1. a-In–Ga–Zn–O with cation ratio In:Ga:Zn = 1:3:6, Zn atom (bonded to 4 O; 3.87 Å from the defect) at an O vacancy (charge 0; the missing O was bonded to 1 In, 2 Ga and 1 Zn; nearest metals Ga at 1.7 Å, Ga at 1.7 Å, Zn at 1.8 Å, In at 2.7 Å and Ga at 3.2 Å): r2SCAN (remark: such values missed their lab check; a learned potential made the glass) quadrupole coupling C_Q of ⁶⁷Zn 22.9 MHz, field-gradient asymmetry η 0.57
2. F dopant at the O site of amorphous Ga-Zn-O with cation ratio Ga:Zn = 2:1, in place of an O atom that was bonded to Ga at 1.85 and 2.03 Å and Zn at 2.12 and 2.15 Å, Fermi level at the bottom of the conduction band, with 1/2 F2 and 1/2 O2 as references: HSE06 (remark: a learned potential made the glass; not checked against measurements; one site in one model; includes a lasting rearrangement of the glass) formation energy (charge -1) 0.56 eV
3. aqueous cleavage of the Si-O bond of Si-OH at a corner of the cage Si4O6, whose other corners bear H (a cluster model of SiO2) by H3PO4, 3 additional explicit water molecules, 1 M etchant, associative mechanism: r2SCAN-D4/SMD//B3LYP-D4 (remark: this method missed its lab check; in ωB97M-V/SMD it lies below a neighboring minimum, so is no barrier from that side) Gibbs energy of the first transition state relative to the separated reactants (Si-O forms, 25 °C) 32.1 kJ/mol
4. amorphous InGaZnO4, H atom (neighbours Zn at 1.75 Å (which has 3 O), In at 1.87 Å (4 O); nearest O at 2.76 and 2.76 Å; H at 2.13 Å) at an O vacancy holding two H (charge +1; as two H on metals; the missing O was bonded to 2 In, 1 Ga and 1 Zn; nearest metals In at 2.1 Å, Zn at 2.2 Å, Ga at 2.3 Å, In at 2.7 Å and Zn at 3.1 Å): LAK on r2SCAN geometries (remark: a learned potential made the glass; the structure isn't a minimum in HSE06; this form is never the stable one in HSE06) isotropic ¹H hyperfine coupling 56.6 MHz, principal ¹H hyperfine value (smallest in size) 52.5 MHz, principal ¹H hyperfine value (middle in size) 53.5 MHz, principal ¹H hyperfine value (largest in size) 63.8 MHz
5. (0001) surface of AlN with three quarters of the outermost aluminum atoms bonded to NH2 and the remainder to NH3, band of the Al-N stretch of NH2 bonded to Al (mixed with the motion of the slab's own bonds; wag of NH2 bonded to Al; the lower in wavenumber of 2 such; 11 modes per cell), cell area 1.0 nm²: r2SCAN+rVV10 (remark: the slab has an unscreened polarization field) harmonic wavenumber of the band's lowest mode 639 cm-1, harmonic wavenumber of the band's highest mode 681 cm-1, harmonic wavenumber (as seen by a field normal to the surface) 678 cm-1, harmonic wavenumber (as seen by a field parallel to the surface) 651 cm-1
6. O-bound Ru(CO)3(TMM·H) complex from the reaction of Ru(TMM)(CO)3 (TMM = trimethylenemethane) with surface O-H on amorphous SiO2 having 4.1 OH per nm², reaction Ru(CO)3(tmm·H)* + H2 → Ru(CO)2(tmm·H)(H2)* + CO, at a gas pressure of 10 Pa, in a 1.45 nm² simulation cell: transition-state theory on ωB97M-V//r2SCAN+rVV10 (remark: not checked against measurements; a lower path may exist; one patch of a glass that a learned potential made; the ligand could probably leave far faster unaided; the slab has a lower form; with estimated vibrations) log10 of the rate constant of the reaction from the adsorbed state in s⁻¹ (250 °C) -1.8
7. amorphous In-Ga-Zn oxide (In:Ga:Zn = 1:1:2), Zn atom (bonded to 4 O; 2.85 Å from the defect) at interstitial H (charge +1; as a hydroxyl; nearest metals Ga at 2.3 Å, Zn at 2.4 Å, Ga at 2.7 Å, Zn at 2.9 Å and Ga at 3.6 Å): LAK on r2SCAN geometries (remark: such values missed their lab check; a learned potential made the glass) quadrupole coupling C_Q of ⁶⁷Zn 24.3 MHz
8. GaN (P63mc) with S on 2.08% of the N sites (9.2×10²⁰ cm⁻³), periodic array of neutral dopants, at the undoped r2SCAN lattice, no spin-orbit coupling: LAK on r2SCAN geometries (remark: not checked against measurements) band velocity relative to the undoped band's (corrected for the array's band folding, at the Fermi surface) 0.99, spectral weight kept by the unfolded band (at the Fermi surface) 97 %, share of the band on S (at the Fermi surface) 0.7 %, share of the band on the replaced atom before doping (at the Fermi surface) 1.3 %